DFT results

According to optB88-vdW, a neutral Sn-on-Al antisite in Hf5AlSn2 [C2/c] (32-atom cell) has a density of states within about 0.4 eV of the Fermi energy of 0.806 states/eV per atom.

According to PBEsol+DMFT, Cu6BiO8 [Fm-3m] has a maximum long-time d-shell magnetic moment in the paramagnetic phase of 0.788 μB and a max. instantaneous d moment of 0.925 μB.

At the DFT (PBEsol) level, the (110) surface of CoPt8 [I4/mmm] (17.5 Å thick film) shows a magnetization M of 0.4 μB per atom.

According to HSE06 hybrid DFT, TiW5Al2 [P-4m2] has a density of states within about 0.4 eV of the Fermi energy of 0.378 states/eV per atom.

At the MS1 level, Cu4CoSi2S7 [C2] (remark: not the ground state; doubtful: it includes the strain energy of another functional's geometry) shows an E_form of -0.5 eV/atom.

At the MACE-MPA-0 (machine-learned potential) level, an Au atom occupying an Ag lattice site (Au_{Ag}) (9-fold site) in α-magnesium silver antimonide (1 of 8 replaced) shows a ΔE_sub of -0.4 eV.

According to DFT (PBEsol), La2Pt6PdB [R-3m] has a density of states within about 0.4 eV of the Fermi energy of 0.532 states/eV per atom.

According to HSE12s, the (010) surface of CaYRhGa [Amm2] (4.0 Å film) (remark: doubtful: it includes the strain energy of another functional's geometry) has a specific surface energy of 0.9 J/m^2.

According to PET-OMat-S (machine-learned potential), Hg5S3Se2 [C2] has an E_form of -0.1 eV/atom.

According to r2SCAN meta-GGA, the (110) surface of YbGa [Pm-3m] (7.5 Å thick film) (remark: doubtful: two programs disagree under PBEsol) has a density of states within about 0.2 eV of the Fermi energy of 0.590 states/eV per atom.

At the r2SCAN meta-GGA level, the (100) surface of AuSnSb2 [Cmmm] (11.8 Å thick film) shows a vacuum work function of 4.1 eV.

According to r2SCAN meta-GGA, a neutral N vacancy (V_{N}) (site 7 of 8) in Sc4InGa3N8 [P3m1] (48-atom host supercell) (remark: doubtful: the moment doesn't fit the electron count, so bands are partly filled on this k-mesh) has a total spin moment per cell of 0.875 μB and a max. atomic spin moment ms of 0.062 μB.

According to HSE06 hybrid DFT, the (100) surface of SrCa4S5 [C2/m] (11.6 Å thick film) has a specific surface energy of 1.3 J/m^2.

At the r2SCAN meta-GGA level, the (010) surface of Fr2N2Br [C2/m] (9.9 Å thick film) shows a valence band maximum below the vacuum level of 1.4 eV.

At the HSE06 hybrid DFT level, a neutral Hf vacancy (V_{Hf}) (13-fold site) in Hf5Se4 [I4/m] (27-atom host supercell) shows a density of states within about 0.4 eV of the Fermi energy of 0.428 states/eV per atom.

At the TM level, a neutral Ir vacancy (V_{Ir}) in Mg2NbIr [F-43m] (64-atom supercell, elemental reference states) (remark: doubtful: it includes the strain energy of another functional's geometry) shows an energy of formation of 5.3 eV.

At the MACE-MPA-0 (machine-learned potential) level, an Ir atom occupying a Nb lattice site (Ir_{Nb}) in fergusonite lanthanum orthoniobate [C2/c] (1 of 4 replaced) shows a ΔE_sub of 8.3 eV.

At the r2SCAN+D3(BJ)+SOC level, CdClI [P2_1/m] shows a mean atomic volume of 32 Å³ per atom.

At the r2SCAN meta-GGA level, the (100) surface of Pd7InSb2 [I4/mmm] (4.0 Å film) shows a vacuum work function of 4.7 eV.

At the DFT (PBEsol) level, the (001) surface of Pt2Cu [Cmcm] (9.7 Å thick film) shows a vacuum work function of 5.5 eV.

According to r2SCAN meta-GGA, the (110) surface of MgMnAu2 [Fm-3m] (9.0 Å thick film) has a specific surface energy of 1.0 J/m^2.

According to WC, BaSrSH2 [C2/m] has a mean atomic volume of 23 Å³ per atom.

According to r2SCAN meta-GGA, an Ir atom occupying a Rh lattice site (Ir_{Rh}) in RhZn7 [Fm-3m] (1 of 4 replaced) has an a of 7.601 Å, an average nearest-neighbor distance at the 12-coordinate dopant site of 2.692 Å and a relative change in volume per atom of 0.105 %.

At the optPBE-vdW level, Ca substituting for Mg in Ba2MgAg7 [P-4m2] (1 in 4) (remark: doubtful: it includes the strain energy of another functional's geometry) shows a ΔE_sub of -0.3 eV.

At the r2SCAN meta-GGA level, a neutral Pt vacancy (next to 6 Ag and 6 Pt) in Pt7Ag5 [C2/m] (36-atom cell) shows a density of states within about 0.4 eV of the Fermi energy of 0.648 states/eV per atom.

According to DFT (PBEsol), W6Ni7 [R-3m] has a density of states within about 0.4 eV of the Fermi energy of 1.066 states/eV per atom, a GH of 115.8 GPa, an E_Hill of 307.4 GPa, a C11 of 453.9 GPa, a C12 of 253.1 GPa and a C13 of 184.4 GPa.

At the r2SCAN meta-GGA level, a Ga atom occupying a Co lattice site (Ga_{Co}) (site 1 of 2) in RuCo2CuAl4 [P4/mmm] (1 of 8 replaced) shows an a of 4.156 Å, a c lattice constant of 5.756 Å, an average nearest-neighbor distance at the 8-coordinate dopant site of 2.618 Å and a relative change in volume per atom of 1.887 %.

According to SCAN, RbO4Br [Pnma] (remark: doubtful: it includes the strain energy of another functional's geometry) has an E_form of -0.5 eV/atom.

According to LDA+U, a Se atom occupying a vanadium lattice site (Se_{V}) in scheelite-type scandium orthovanadate (1 of 8 replaced) has a total spin moment per cell of 1 μB and a max. atomic spin moment ms of 0.656 μB.

At the r2SCAN+SOC level, the (11-20) surface of Cs2K2HgSb2 [R-3m] (6.1 Å thick film) (remark: doubtful: it includes the strain energy of another functional's geometry) shows a specific surface energy of 0.2 J/m^2.

At the r2SCAN+SOC level, S substituting for As in wurtzite GaAs [P63mc] (1 in 24) (remark: doubtful: it includes the strain energy of another functional's geometry) shows a ΔE_sub of 0.4 eV.

According to TASK, a sheet of WTe2 [P-6m2] (3 layers) has a hole effective mass (harmonic mean over directions) of 0.370 m_e.